Simulation summary

S(N) in TiMoN [C2/c] (substitution level 1/10) was studied in GGA-PBEsol, where its substitution energy equals 2.24 eV.